{"compound": "a-In–Ga–Zn–O with cation ratio In:Ga:Zn = 1:3:2", "system": "Ga atom (bonded to 4 O; 3.62 Å from the defect) at an O vacancy holding one H (charge +1; as H on metal; the missing O was bonded to 2 Ga and 2 Zn; nearest metals Zn at 1.7 Å, Ga at 1.9 Å, Ga at 2.3 Å, Zn at 2.4 Å and Ga at 3.4 Å)", "method": "r2SCAN", "remark": "not checked against measurements; a learned potential made the glass; without the cell's charged background, about 0.2 eV higher per unit of positive charge; with the core hole its sign may differ", "initial-state chemical shift of the Ga 1s binding energy from its mean in the defect-free film [eV]": 0.12, "defect-induced initial-state shift in the Ga 1s binding energy of the same atom [eV]": 0.02}
{"compound": "amorphous indium gallium oxide with an atomic In:Ga ratio of 1:1", "system": "O atom (bonded to 3 Ga; 3.01 Å from the defect) at an O vacancy holding one H (charge +1; as H on metal; the missing O was bonded to 3 In and 1 Ga; nearest metals Ga at 1.9 Å, In at 2.3 Å, In at 2.6 Å, In at 2.7 Å and Ga at 3.6 Å)", "method": "LAK on r2SCAN geometries", "remark": "such values missed their lab check; a learned potential made the glass", "C_Q (e²qQ/h) of ¹⁷O [MHz]": 6.64}
{"compound": "β-Si3N4", "space_group": "P6_3/m", "system": "Ti–C complex (Ti_Si–C_Si), net spin 1 μB at charge +1 and 0 μB at charge 0, in a metastable form at charge 0", "method": "DD-r2SCAN", "remark": "such values missed their lab check", "classical (Franck-Condon) emission energy for radiative electron capture at charge +1 [eV]": 4.17, "vertical excitation energy from the defect level to the CBM, initial charge state 0 [eV]": 6.14, "vertical photoluminescence energy for hole capture at charge 0 [eV]": 0.82, "optical ionization energy (vertical) for hole detrapping from charge +1 [eV]": 2.78}
{"compound": "tungsten (110) surface with half a monolayer of oxygen adsorbed in three-fold hollows in a (2×1) pattern", "system": "reaction H2S → SH* + H* (dissociative adsorption), 1.13 nm² cell", "method": "transition-state theory on rev-vdW-DF2//r2SCAN+rVV10", "remark": "r2SCAN+rVV10 missed its lab check on barriers", "base-10 logarithm of the rate constant (s⁻¹) at 100 °C, with the adsorbed state as the initial state": 10.0, "base-10 logarithm of the rate constant (s⁻¹) at 200 °C, with the adsorbed state as the initial state": 10.4, "base-10 logarithm of the rate constant (s⁻¹) at 300 °C, with the adsorbed state as the initial state": 10.7, "base-10 logarithm of the rate constant (s⁻¹) at 400 °C, with the adsorbed state as the initial state": 10.9}
{"compound": "Si(110) covered with hydrogen except at the reacting site", "system": "those unreacted Si-H bonds that were held in place (6 per cell) around the step SiCl4(g) → SiCl3* + Cl* (at two bonded surface atoms (bare Si and bare Si)), 1.3 nm² cell", "method": "finite-field PBEsol", "remark": "not checked against measurements; the product may have lower forms; each bond is taken as a local mode", "total stretching-mode intensity IIR after the reaction step (surface-normal field) [km/mol]": 23}
{"compound": "Al3InAs4", "space_group": "P-43m", "system": "Sc incorporated on the Al sublattice (Sc_Al), an ordered alloy", "method": "r2SCAN with HSE06 band edges", "stable dopant charge state q (the only one) [e]": 0.00}
{"compound": "theta-Al2O3", "system": "Si–Si complex (Si_Al–Si_Al), charge +1, spin 1/2, on the Al site with 4 O at a mean 1.77 Å and the Al site with 4 O at a mean 1.77 Å, about Cs symmetry, nucleus: Si with 4 O at 1.67 to 1.73 Å, part of the defect and with the most spin, mean of 2 alike", "method": "HSE06", "remark": "this charge is never the stable one; the isotropic part lacks core polarization", "²⁹Si HFC Axx (principal value of smallest magnitude) [MHz]": -277, "intermediate-magnitude principal value of the ²⁹Si hyperfine tensor [MHz]": -277, "largest-magnitude principal component of A(²⁹Si) [MHz]": -355}
{"compound": "Mo atom inserted into amorphous TeO2", "system": "charge +3, mean over cells", "method": "DD-PBE0 on r2SCAN geometries", "remark": "not checked against measurements; a learned potential made the glass; a lower path may be missing; a saddle is unconfirmed", "energy barrier to migrate 10 Å from the most stable site [eV]": 4.25}